Task: estimate the SevenNet-0 (machine-learned potential) result for Ti3PtO (Pm-3m, #221).
Answer: bulk modulus 174 GPa

Q: What does r2SCAN+rVV10 give for Ga3N2P (R32, #155)?
A: The theoretical smallest direct gap is 2.123 eV.

Task: estimate the r2SCAN+rVV10 result for VMo2Se6 (P-31m, #162).
Answer: volume 20.4 Å³ per atom

Task: estimate the DFT (r2SCAN) result for CsCuSe (Cmcm).
Answer: bulk modulus 16 GPa

Task: estimate the Stillinger-Weber (force field) result for Cd2Hg2SeTe3 (P3m1, #156).
Answer: shear modulus (Hill average) 18.23 GPa, Young's modulus (Hill average) 48.11 GPa, elastic constant C11 70.55 GPa, elastic constant C12 33.73 GPa, elastic constant C13 29.76 GPa and elastic constant C33 73.20 GPa

Task: estimate the r2SCAN+D3(BJ) result for Cs2UO4 (I4/mmm) (+2.25% biaxial strain in the (001) plane, other dimensions held).
Answer: theoretical band gap 2.03 eV

Q: What does hybrid DFT (HSE06) give for GeSn3TeSe3 (Imma, #74) (Imma-ordered, unlike-pair fraction 50%)?
A: The theoretical band gap is 0.00 eV.

Q: What does MACE-MPA-0 (machine-learned potential) give for LaY2Sc3O9 (Cm, #8)?
A: The volume is 13.2 Å³ per atom.

Task: estimate the hybrid DFT (HSE06) result for Y2CN2O2 (P63/mmc, #194).
Answer: theoretical smallest direct gap 5.222 eV

Task: estimate the PET-OMAD-S (machine-learned potential) result for Ta3Ir2 (P4/mmm, #123) (remark: without LO-TO splitting).
Answer: highest zone-center phonon frequency 182 cm⁻¹

Task: estimate the r2SCAN+D3(BJ) result for C54H58Sn2 (P-1, #2) (remark: doubtful).
Answer: hole mass (harmonic mean over directions) 1.842 m_e

Task: estimate the evGW@r2SCAN result for InGaSSe (R3m, #160) ((0001)-plane biaxial strain: -1.6%).
Answer: theoretical band gap 2.27 eV

Q: What does SevenNet-l3i5 (machine-learned potential) give for LuAg7O12 (Im-3, #204)?
A: The formation energy is -0.31 eV per atom.

Task: estimate the SevenNet-0 (machine-learned potential) result for Pd8Ge2Bi (C2/m, #12).
Answer: formation energy -0.41 eV per atom

Q: What does DFT (LDA) give for BAl3SbAs3 (P3m1, #156)?
A: The theoretical band gap is 0.00 eV.

Task: estimate the evGW0@r2SCAN result for Ba2ZnO3 (Immm, #71) (-1% [100] uniaxial strain).
Answer: theoretical band gap 2.18 eV

Task: estimate the MACE-MPA-0 (machine-learned potential) result for CoGaGe (P4/nmm, #129) ((001)-plane biaxial strain: +1.2%).
Answer: energy relative to the unstrained cell 2.559 meV/atom and mean in-plane stress, positive in tension 2.322 GPa

Task: estimate the PBE0-1/3 result for Cd3Be2Se4Te (Imm2, #44).
Answer: theoretical smallest direct gap 2.786 eV

Task: estimate the hybrid DFT (HSE06) result for ZnGa2SnO6 (R3) (+2% uniaxial strain along [11-20]).
Answer: theoretical smallest direct gap 3.692 eV, energy relative to the unstrained cell 3.009 meV/atom and uniaxial stress, positive in tension 4.807 GPa

Q: What does HSEsol give for Sn3HgSTe3 (R3m)?
A: The theoretical band gap is 0.00 eV.

Task: estimate the DFT (PBEsol) result for Ba3SrZn3F14 (P31m, #157).
Answer: formation energy -3.21 eV per atom

Task: estimate the DFT (PBEsol) result for CdHg3Mg4S2Se6 (Cm, #8) (-1% [010] uniaxial strain).
Answer: energy relative to the unstrained cell 0.368 meV/atom and uniaxial stress, positive in tension -0.425 GPa

Task: estimate the SevenNet-0 (machine-learned potential) result for PbLaN (P4/nmm, #129).
Answer: volume 28.0 Å³ per atom

Task: estimate the DFT (PBEsol) result for Mn3Fe7Ni2Pd2 (P4mm, #99) (remark: doubtful).
Answer: density of states within about 0.4 eV of the Fermi level 1.041 states/eV per atom and spin polarisation near the Fermi level -6.81 %

Task: estimate the DFT (PBEsol) result for Sr2TaO4 (I4/mmm, #139) (+1.5% [100] uniaxial strain).
Answer: volume 14.6 Å³ per atom

Task: estimate the DFT (r2SCAN) result for C2H7N3O2 (P-1, #2) ((010)-plane biaxial strain: +1.2%).
Answer: hole mass (harmonic mean over directions) 4.182 m_e

Q: What does hybrid DFT (HSE06) give for Mg2TaN3 (C2/c, #15) (+1.5% axial strain along [010] at fixed cross-section)?
A: The mean distance to the nearest neighbour is 2.016 Å, the shortest distance from N to its first shell of neighbours is 1.923 Å and the longest distance from N to its first shell of neighbours is 2.229 Å.

Q: What does rev-vdW-DF2 give for 1T-HfS2 (P-3m1, #164) (+2% axial strain along [0001] at fixed cross-section)?
A: The hole mass (harmonic mean over directions) is 0.751 m_e, the energy relative to the unstrained cell is 0.762 meV/atom and the uniaxial stress, positive in tension is 0.677 GPa.

Task: estimate the DFT (PBEsol) result for MgSe2 (Pa-3, #205) (in the unit cell of MgTe2).
Answer: static dielectric constant 23.0

Task: estimate the hybrid DFT (HSE06) result for Ag2ScAlSTe3 (P1, #1) (in the unit cell of Ag2AlGaSTe3).
Answer: mean distance to the nearest neighbour 2.468 Å and mean distance from the Sc site to its 4 nearest neighbours 2.674 Å

Q: What does DFT (PBEsol) give for Fe2PtCu2Ni2 (C2/m, #12)?
A: The theoretical band gap is 0.00 eV.

Task: estimate the N12 result for Sr2CoAl (R3m, #160) (in the unit cell of Sr2PdAl).
Answer: theoretical band gap 0.00 eV